Simulation summary

## process SiCl3(OAc)(g) + e⁻ → SiCl2(OAc)(g) + Cl⁺(g) + 2e⁻
ωB97M-V//ωB97X-D3(BJ) results
remark: not checked against measurements
minimum energy thermochemically required for the reaction at 0 K: 17.82 eV

## gas-phase dissociative electron attachment e⁻ + Rh(acac)(C2H4)2 → Rh(C2H4)2 + acac⁻, acac: acetylacetonato
B2GP-PLYP-D3(BJ)//ωB97X-D3(BJ) results
remark: not checked against measurements
minimum energy thermochemically required for the reaction at 0 K: 1.15 eV

## gas-phase dissociative ionization e⁻ + TiF4(thf) → TiF4⁺ + THF + 2 e⁻, thf: tetrahydrofuran
r2SCAN-D4//ωB97X-D3(BJ) results
remark: not checked against measurements
minimum energy thermochemically required for the reaction at 0 K: 15.05 eV

## dissociative electron ionization of gaseous GeH2I to a weakly bound GeH2⁺ complex plus I and 2e⁻
B2GP-PLYP-D3(BJ)//ωB97X-D3(BJ) results
remark: not checked against measurements
minimum energy thermochemically required for the reaction at 0 K: 10.63 eV

## gas-phase dissociative ionization e⁻ + Ru(dmbd) → Ru + dmbd⁺ + 2 e⁻, dmbd: 2,3-dimethylbutadiene
CCSD(T)//ωB97X-D3(BJ) results
remark: not checked against measurements; some of this molecule's thresholds have a large triples correction; an atom's spin-orbit lowering may be too small
minimum energy thermochemically required for the reaction at 0 K: 11.22 eV

## gas-phase dissociative ionization e⁻ + CoCp(CO)(N2) → CoCp(N2) + CO⁺ + 2 e⁻
B2GP-PLYP-D3(BJ)//ωB97X-D3(BJ) results
remark: not checked against measurements; a ground state's spin is unsure
minimum energy thermochemically required for the reaction at 0 K: 16.01 eV

## electron-impact ion-pair formation from gas-phase LuBr2 giving LuBr⁺ and Br⁻
ωB97M-V//ωB97X-D3(BJ) results
remark: not checked against measurements
minimum energy thermochemically required for the reaction at 0 K: 7.60 eV

## dissociative attachment process e + CF3NO → O⁻ + CF3N in the gas phase, parent molecule: trifluoronitrosomethane
B2GP-PLYP-D3(BJ)//ωB97X-D3(BJ) results
remark: not checked against measurements
minimum energy thermochemically required for the reaction at 0 K: 3.47 eV

## dissociative attachment of an electron to the isolated 1:1 pyridine adduct of TaCl5 to give the TaCl5⁻ anion and free pyridine, py: pyridine
B2GP-PLYP-D3(BJ)//ωB97X-D3(BJ) results
remark: not checked against measurements
minimum energy thermochemically required for the reaction at 0 K: -1.05 eV

## electron-impact ion-pair formation from gas-phase SiH2(OH) giving SiH(OH)⁺ and H⁻
CCSD(T)//ωB97X-D3(BJ) results
remark: not checked against measurements
minimum energy thermochemically required for the reaction at 0 K: 10.39 eV

## electron-impact ion-pair formation of Au⁺ and Br⁻ from gas-phase AuBr
PBE0-D3(BJ)//ωB97X-D3(BJ) results
remark: not checked against measurements
minimum energy thermochemically required for the reaction at 0 K: 8.62 eV

## reaction PH2(SH)(g) + e⁻ → PH2⁺(g) + SH⁻(g) + e⁻
r2SCAN-D4//ωB97X-D3(BJ) results
remark: not checked against measurements
minimum energy thermochemically required for the reaction at 0 K: 10.65 eV

## process ScH2(OH)(g) + e⁻ → ScH(OH)(g) + H⁺(g) + 2e⁻
PBE0-D3(BJ)//ωB97X-D3(BJ) results
remark: not checked against measurements
minimum energy thermochemically required for the reaction at 0 K: 16.55 eV

## gas-phase electron-impact dissociative ionization e + InH(NH3) → InH⁺ + NH3 + 2e
ωB97M-V//ωB97X-D3(BJ) results
remark: not checked against measurements
minimum energy thermochemically required for the reaction at 0 K: 8.38 eV

## process SbOF2(g) + e⁻ → SbOF(g) + F⁺(g) + 2e⁻
PBE0-D3(BJ)//ωB97X-D3(BJ) results
remark: not checked against measurements
minimum energy thermochemically required for the reaction at 0 K: 20.48 eV

## gas-phase ion-pair formation e⁻ + GeH3Ph → GeH2Ph⁺ + H⁻ + e⁻
r2SCAN-D4//ωB97X-D3(BJ) results
remark: not checked against measurements
minimum energy thermochemically required for the reaction at 0 K: 9.56 eV

## process NiO(OH)(g) + e⁻ → Ni(OH)(g) + O⁺(g) + 2e⁻
B2GP-PLYP-D3(BJ)//ωB97X-D3(BJ) results
remark: not checked against measurements; spin-contaminated; an electronic state is unsure
minimum energy thermochemically required for the reaction at 0 K: 17.55 eV

## gas-phase dissociative ionization e⁻ + WF6(SMe2) → WF6⁺ + Me2S + 2 e⁻
ωB97M-V//ωB97X-D3(BJ) results
remark: not checked against measurements
minimum energy thermochemically required for the reaction at 0 K: 13.94 eV

## the gas-phase dissociative ionization e⁻ + SnEt2Cl → SnEtCl⁺ + C2H5 + 2 e⁻
ωB97M-V//ωB97X-D3(BJ) results
remark: not checked against measurements
minimum energy thermochemically required for the reaction at 0 K: 9.36 eV

## the gas-phase ion-pair formation e⁻ + SiF(OMe)2 → SiF(OMe)⁻ + OCH3⁺ (rearranged) + e⁻
CCSD(T)//ωB97X-D3(BJ) results
remark: not checked against measurements
minimum energy thermochemically required for the reaction at 0 K: 10.02 eV

## the gas-phase dissociative ionization e⁻ + RhCl(CO)2 → Rh(CO)2⁺ + Cl + 2 e⁻
CCSD(T)//ωB97X-D3(BJ) results
remark: not checked against measurements; a ground state's spin is unsure
minimum energy thermochemically required for the reaction at 0 K: 11.52 eV

## reaction TiCl3(NSi2H6)(g) + e⁻ → TiCl2(NSi2H6)⁻(g) + Cl(g)
PBE0-D3(BJ)//ωB97X-D3(BJ) results
remark: not checked against measurements
minimum energy thermochemically required for the reaction at 0 K: 2.21 eV

## gas-phase dissociative attachment (e + RuF(OH) → OH + RuF⁻)
PBE0-D3(BJ)//ωB97X-D3(BJ) results
remark: not checked against measurements
minimum energy thermochemically required for the reaction at 0 K: 2.82 eV

## the gas-phase ion-pair formation e⁻ + SiCl(NH2) → Si(NH2)⁺ + Cl⁻ + e⁻
ωB97M-V//ωB97X-D3(BJ) results
remark: not checked against measurements
minimum energy thermochemically required for the reaction at 0 K: 7.65 eV

## electron-impact ion-pair formation from gas-phase LaFCl2 giving LaFCl⁺ and Cl⁻
PBE0-D3(BJ)//ωB97X-D3(BJ) results
remark: not checked against measurements
minimum energy thermochemically required for the reaction at 0 K: 7.55 eV

## the gas-phase dissociative ionization e⁻ + Bi(OMe)2 → Bi(OMe) + OCH3⁺ (rearranged) + 2 e⁻
CCSD(T)//ωB97X-D3(BJ) results
remark: not checked against measurements
minimum energy thermochemically required for the reaction at 0 K: 9.37 eV

## O-atom loss on electron ionization of gaseous Si(O)HBr (products: SiHBr⁺ + O + 2 e⁻)
CCSD(T)//ωB97X-D3(BJ) results
remark: not checked against measurements
minimum energy thermochemically required for the reaction at 0 K: 15.02 eV

## the gas-phase dissociative ionization e⁻ + SiMe2(SiH3) → SiMe(SiH3)⁺ + CH3 + 2 e⁻
PBE0-D3(BJ)//ωB97X-D3(BJ) results
remark: not checked against measurements
minimum energy thermochemically required for the reaction at 0 K: 10.52 eV

## gas-phase dissociative electron attachment e⁻ + SiF3(OtBu) → SiF2(OtBu) + F⁻
B2GP-PLYP-D3(BJ)//ωB97X-D3(BJ) results
remark: not checked against measurements
minimum energy thermochemically required for the reaction at 0 K: 3.64 eV

## F-atom loss on electron ionization of gaseous NbF5(CO) (products: NbF4(CO)⁺ + F + 2 e⁻)
B2GP-PLYP-D3(BJ)//ωB97X-D3(BJ) results
remark: not checked against measurements
minimum energy thermochemically required for the reaction at 0 K: 13.04 eV

## the gas-phase dissociative electron attachment e⁻ + Ir(allyl)(CO)3 → Ir(CO)3 + allyl⁻
r2SCAN-D4//ωB97X-D3(BJ) results
remark: not checked against measurements
minimum energy thermochemically required for the reaction at 0 K: 2.29 eV

## the gas-phase dissociative electron attachment e⁻ + TiCp(NH2)3 → TiCp(NH2)2 + NH2⁻
PBE0-D3(BJ)//ωB97X-D3(BJ) results
remark: not checked against measurements
minimum energy thermochemically required for the reaction at 0 K: 2.51 eV